With RPBE//r²SCAN+rVV10, we obtain for the reaction La(OH)* + Cl* + H2O(g) → La(OH)2* + HCl(g) at a top La atom (originally bonded to 8 Cl) on LaCl3(10-10) (1.96 nm² cell) (remark: not checked against measurements) a reaction energy for uptake of the ligand of 0.13 eV.
Calculations on the gas-phase protolysis Ta(CH3)2Cl2F + HF → Ta(CH3)Cl2F2 + CH4 with ωB97X-D3(BJ) yield a Ta–F internuclear separation for the new bond in the first-listed product of 1.88 angstrom, a Mayer bond order of the new Ta-F bond in the first product of 1.04, a net atomic charge of Ta in the first product by Hirshfeld partitioning of 0.75 e, a H–C internuclear separation for the new bond in the second-listed product of 1.10 angstrom and a Mayer bond order between the newly bonded H and C atoms in the second product of 1.00.